First-principles data

CaMg4Sn2 in P42/mnm, 119Sn nuclear gamma resonance (NGR) spectrum by r2SCAN -> isomeric shift of Sn referred to CaSnO3 or SnO2 1.90 mm/s, electric quadrupole splitting at the tin nucleus -0.63 mm/s, EFG tensor eigenvalue V_zz for Sn 7.23 ×10²¹ V/m², asymmetry parameter η of the Sn EFG tensor 0.53
Ba2Au2SnAs in P-6m2, 119Sn nuclear gamma resonance (NGR) spectrum by r2SCAN -> isomeric shift of Sn referred to CaSnO3 or SnO2 1.89 mm/s, electric quadrupole splitting at the tin nucleus 0.75 mm/s, EFG tensor eigenvalue V_zz for Sn -9.07 ×10²¹ V/m², asymmetry parameter η of the Sn EFG tensor 0.00
NbRh6Sn in P4/mmm, 119Sn nuclear gamma resonance (NGR) spectrum by r2SCAN -> isomeric shift of Sn referred to CaSnO3 or SnO2 1.49 mm/s, electric quadrupole splitting at the tin nucleus -0.20 mm/s, EFG tensor eigenvalue V_zz for Sn 2.42 ×10²¹ V/m², asymmetry parameter η of the Sn EFG tensor 0.00
La3Sc2Sn3 in P63/mcm, 119Sn Mössbauer spectrum by r2SCAN -> isomeric shift of Sn referred to CaSnO3 or SnO2 1.86 mm/s, electric quadrupole splitting at the tin nucleus 0.88 mm/s, EFG tensor eigenvalue V_zz for Sn -9.98 ×10²¹ V/m², asymmetry parameter η of the Sn EFG tensor 0.65